Simulation summary

Crystal & Symmetry & System & Theory & Result \\
\hline
2H-tungsten(IV) telluride & - & (0001) in-plane biaxial strain of -4.5% & vdW-DF2 & energy relative to the unstrained cell 51.59 meV/atom; mean in-plane stress, positive in tension -6.645 GPa \\
L12 Ni$_3$In & - & - & PW91 & density of states within about 0.2 eV of the Fermi level 1.063 states/eV per atom; mean Fermi velocity 2.238 10⁵ m/s; spin polarisation near the Fermi level -44.53 %; largest spin moment on one atom 0.218 μB \\
ScSi$_2$TaO$_8$ & I$\bar{4}$m2 & - & PBE & hole mass (harmonic mean over directions) 2.598 m_e \\
Ru4Pt2NiAl7 & P4mm & +1.2% uniaxial strain along [110] & PBEsol & density of states within about 0.4 eV of the Fermi level 0.449 states/eV per atom; energy relative to the unstrained cell 1.713 meV/atom; uniaxial stress, positive in tension 3.468 GPa \\